Computed values

[r²SCAN] orthorhombic TaTiRu₆ (#25): cell volume per atom = 14.3 Å³/atom